With HSE06 on r2SCAN+rVV10 geometries, we obtain for polar orthorhombic HfO2 (space group 29) with cation-site Gd at 6.25% and compensating O vacancies on 1.56% of the O sublattice (coherent with the (001) plane of the polar phase at -3% biaxial strain, in its own most stable orientation, one SQS supercell (Hf30Gd2O63)) (remark: not checked against measurements; 4f levels left out) a computed band gap (counting any defect levels) of 4.96 eV.
With HSE06 on r2SCAN+rVV10 geometries, we obtain for P42/nmc-phase HfO2 whose cation sites are 6.25% Ca and whose O sites are 3.12% vacant, the vacancies compensating the dopant (coherent with the (111) plane of the polar phase at 0% biaxial strain, in its own most stable orientation, one SQS supercell (Hf30Ca2O62)) (remark: not checked against measurements; the tetragonal cell is distorted, and is tetragonal only on average) a computed band gap (counting any defect levels) of 5.81 eV.
Calculations on polar orthorhombic (Pca21) Hf0.5Zr0.5O2 with Sr on 3.12% of the cation sites and compensating vacancies on 1.56% of the O sites (clamped to the polar phase's (111) plane at -1% biaxial strain, in its own lowest orientation, one quasi-random Zr16Hf15SrO63 cell) with HSE06 on r2SCAN+rVV10 geometries (remark: not checked against measurements) yield a computed band gap (counting any defect levels) of 5.18 eV.
With HSE06 on r2SCAN+rVV10 geometries, we obtain for a bilayer of GaSe-type Ga2SeTe (Se-Ga-Ga-Te from the bottom) on ZrSe2 in AbC AbbA stacking (registry given bottom first, anions in caps, strained to a shared lattice constant a) (remark: not checked against measurements) a computed band gap of 0.69 eV.
Calculations on zinc blende Al0.75Sc0.25N with Zn on 8.33% of the cation sites and Ti on 8.33% of the cation sites (stress-free, one quasi-random Al28Sc12Ti4Zn4N48 cell) with LDA (remark: the same calculation in HSE06 missed its lab check) yield a computed band gap (counting any defect levels) of 1.80 eV.
Calculations on single-layer GaSe-structured InS atop a polar single layer of α-In2Se3-structured In2S3 (1×1 on 1×1 supercells, polar layer strained to fit, its dipole pointing away from the GaSe-type InS on its sixfold side) with HSE06 on r2SCAN+rVV10 geometries (remark: not checked against measurements) yield a computed band gap of 1.27 eV.
With HSE06 on r2SCAN+rVV10 geometries, we obtain for polar orthorhombic Hf0.5Zr0.5O2 (space group 29) with cation-site Ba at 3.12% and compensating O vacancies on 1.56% of the O sublattice (coherent with the (111) plane of the polar phase at -3% biaxial strain, in its own most stable orientation, one SQS supercell (Zr16Hf15BaO63)) (remark: not checked against measurements) a computed band gap (counting any defect levels) of 5.39 eV.
Calculations on rocksalt-structured AlN with 25% of its cation sites taken by Zn and 8.33% by Mo (stress-free, Al32Zn12Mo4N48 SQS supercell, one configuration) with HSE06 on r2SCAN+rVV10 geometries (remark: this method missed its lab check) yield a computed band gap (counting any defect levels) of 1.54 eV.
Calculations on oxygen-deficient Sr-doped rutile TiO2 (1 Ti-site Sr and 1 O vacancy in 12 f.u.) (space group P1, fully optimized lattice, most stable atomic arrangement found) with r2SCAN+rVV10 (remark: not checked against measurements; the rutile cell is probably only metastable; the rutile cell is partly reconstructed; the rutile cell can't hold a distortion that may lower it) yield a computed band gap of 2.66 eV.
With HSE06 on r2SCAN+rVV10 geometries, we obtain for wurtzite AlN with Mg on 6.25% of the cation sites and Mo on 2.08% of the cation sites (stress-free, one quasi-random Al44Mg3MoN48 cell) (remark: this method missed its lab check) a computed band gap (counting any defect levels) of 2.32 eV.
With HSE06 on r2SCAN+rVV10 geometries, we obtain for Hf0.5Zr0.5O2 (polar orthorhombic, Pca2_1) co-doped with Al on 3.12% and Sc on 3.12% of cation sites, with charge-compensating vacancies on 1.56% of the O sublattice (stress-free, one Hf15Zr15AlScO63 SQS, homogeneous ferroelectric reversal, oxygen shifting across the cation planes via the Pbcm phase) a computed band gap (at the transition state) of 5.13 eV.
With LDA, we obtain for P21/c-phase HfO2 doped with magnesium (3.12% of cations), with oxygen vacancies on 1.56% of oxygen sites for charge compensation and on another 3.12% without compensation (stress-free, Hf31MgO61 SQS supercell, one configuration) (remark: not checked against measurements) a computed band gap (counting any defect levels) of 0.94 eV.
Calculations on layered hexagonal (held flat) AlN with Mg on 16.7% of the cation sites and Hf on 16.7% of the cation sites (clamped to the wurtzite phase's (0001) plane at -3% biaxial strain, one quasi-random Al32Mg8Hf8N48 cell) with r2SCAN+rVV10 (remark: the same calculation in HSE06 missed its lab check) yield a computed band gap (counting any defect levels) of 1.56 eV.
Calculations on polar orthorhombic (Pca21) HfO2 with Ca on 6.25% of the cation sites and Nb on 12.5% of the cation sites (stress-free, Hf26Nb4Ca2O64 SQS supercell, one configuration) with r2SCAN (remark: not checked against measurements) yield a computed band gap (counting any defect levels) of 3.47 eV.
Calculations on polar orthorhombic ZrO2 (space group 29) with cation-site Mg at 6.25% and compensating O vacancies on 3.12% of the O sublattice ((001) film, +2% biaxial strain, Zr30Mg2O62 SQS cell, homogeneous polarization switching via Pbcm with O crossing the cation planes) with HSE06 on r2SCAN+rVV10 geometries (remark: includes an atom's hop to another site) yield a computed band gap (at the transition state) of 4.64 eV.
With HSE06 on r2SCAN+rVV10 geometries, we obtain for antipolar orthorhombic (Pbca) Hf0.5Zr0.5O2 with Sr on 6.25% of the cation sites and compensating vacancies on 3.12% of the O sites (clamped to the polar phase's (111) plane at +2% biaxial strain, in its own lowest orientation, one quasi-random Hf15Zr15Sr2O62 cell) (remark: not checked against measurements) a computed band gap (counting any defect levels) of 5.45 eV.
Calculations on Hf0.5Zr0.5O2 with the monoclinic P21/c structure, Pr acceptors on 12.5% of the cation sublattice, O-site vacancies (3.12%) providing charge compensation (stress-free, Hf14Zr14Pr4O62 SQS supercell, one configuration) with HSE06 (remark: not checked against measurements; 4f levels left out) yield a computed band gap (counting any defect levels) of 5.25 eV.
With HSE06 on r2SCAN+rVV10 geometries, we obtain for rock salt Zn0.67Mg0.33O with S on 2.08% of the anion sites (stress-free, Zn32Mg16O47S SQS supercell, one configuration) (remark: this method missed its lab check) a computed band gap (counting any defect levels) of 3.25 eV.
Calculations on hexagonal wurtzite AlN with 8.33% anion-site P doping (stress: 0, cell: Al48P4N44, polarization reversal path: lowest found without constraints, formula units switched: 48) with HSE06 on r2SCAN+rVV10 geometries yield a computed band gap (at the transition state) of 4.11 eV.
Calculations on wurtzite AlN alloyed with Ca and Ti at 8.33% and 8.33% of the cation sites, respectively (+3% biaxially strained (0001) film, disorder represented by a single Al40Ca4Ti4N48 SQS, concerted polarization flip through the flat-layered hexagonal structure) with HSE06 on r2SCAN+rVV10 geometries yield a computed band gap (at the transition state) of 2.20 eV.
With HSE06 on r2SCAN+rVV10 geometries, we obtain for polar orthorhombic (Pca21) Hf0.5Zr0.5O2 with Sr on 6.25% of the cation sites and Ta on 12.5% of the cation sites (stress-free, one Hf13Zr13Ta4Sr2O64 SQS, homogeneous ferroelectric reversal, oxygen shifting across the cation planes via the Pbcm phase) a computed band gap (at the transition state) of 4.75 eV.
With HSE06 on r2SCAN+rVV10 geometries, we obtain for zinc blende Al0.75Sc0.25N with Hf on 4.17% of the cation sites and C on 4.17% of the anion sites (stress-free, one quasi-random Al34Sc12Hf2C2N46 cell) (remark: this method missed its lab check) a computed band gap (counting any defect levels) of 3.24 eV.
Calculations on zinc blende Al0.75Sc0.25N with C on 4.17% of the anion sites and O on 4.17% of the anion sites (stress-free, Al36Sc12C2N44O2 SQS supercell, one configuration) with HSE06 on r2SCAN+rVV10 geometries (remark: this method missed its lab check) yield a computed band gap (counting any defect levels) of 3.11 eV.
With DD-PBE0 on r2SCAN+rVV10 geometries, we obtain for perovskite CaTiO3 with 2 K for Ca and 2 Ta for Ti in 8 formula units (one quasi-random cell, stress-free, space group Cc) (remark: not checked against measurements) a computed band gap of 3.96 eV.